Simulation summary

r²SCAN gives monoclinic Ga₂LaSr (P2₁/m) an abs(C_Q) for La of 32.8 MHz and a La NQR frequency ν_NQR (highest line) of 7.02 MHz.
r²SCAN predicts that orthorhombic RuMg₄La (Pmma) has an abs(C_Q) for Ru of 161 MHz and a Ru NQR frequency ν_NQR (highest line) of 47.8 MHz.
r2SCAN+rVV10 predicts that tetragonal LaCaSe₂ (I4₁/amd) has an abs(C_Q) for La of 10.0 MHz, a La NQR frequency ν_NQR (highest line) of 2.15 MHz, an EFG V_zz (Se) of -2.62 ×10²¹ V/m² and a Se quadrupolar asymmetry parameter η_Q of 0.76.
r²SCAN gives hexagonal ZnCu₆Pd (P6̄m2) an abs(C_Q) for Zn of 1.31 MHz and a Zn NQR frequency ν_NQR (highest line) of 0.392 MHz.
r²SCAN predicts that orthorhombic ZnCaRbF₆ (Imma) has an abs(C_Q) for Ca of 4.98 MHz, a Ca NQR frequency ν_NQR (highest line) of 1.06 MHz, an EFG V_zz (Zn) of -8.58 ×10²¹ V/m², a Zn quadrupolar asymmetry parameter η_Q of 0.03, an abs(C_Q) for Zn of 25.3 MHz and a Zn NQR frequency ν_NQR (highest line) of 7.59 MHz.
r²SCAN gives orthorhombic Mg₅LaGe₂ (Immm) an abs(C_Q) for Ge of 24.4 MHz and a Ge NQR frequency ν_NQR (highest line) of 4.05 MHz.
r²SCAN gives orthorhombic Al₆Ga₂Ni (Immm) an abs(C_Q) for Ga of 0.860 MHz and a Ga NQR frequency ν_NQR (highest line) of 0.492 MHz.
r2SCAN+rVV10 gives tetragonal ReCs₂Br₅F (I4mm) an abs(C_Q) for Re of 640 MHz, a Re NQR frequency ν_NQR (highest line) of 192 MHz, an EFG V_zz (F) of 11.5 ×10²¹ V/m² and a F quadrupolar asymmetry parameter η_Q of 0.00.
r2SCAN+U gives rhombohedral V₃GaZn₂O₈ (R3̄) an abs(C_Q) for Ga of 5.84 MHz, a Ga NQR frequency ν_NQR (highest line) of 2.92 MHz, an EFG V_zz (V) of -7.82 ×10²¹ V/m², a V quadrupolar asymmetry parameter η_Q of 0.33, an abs(C_Q) for V of 9.83 MHz and a V NQR frequency ν_NQR (highest line) of 2.08 MHz.
r2SCAN+rVV10 gives monoclinic Cd₃NaRbS₄ (Cm) an abs(C_Q) for Na of 3.99 MHz and a Na NQR frequency ν_NQR (highest line) of 2.03 MHz.
r²SCAN predicts that orthorhombic Ga₂InMg (Pmmn) has an abs(C_Q) for In of 24.6 MHz and an In NQR frequency ν_NQR (highest line) of 3.86 MHz.
r²SCAN gives orthorhombic Zn₁₀LaSr (Pmmm) an abs(C_Q) for La of 5.91 MHz and a La NQR frequency ν_NQR (highest line) of 1.23 MHz.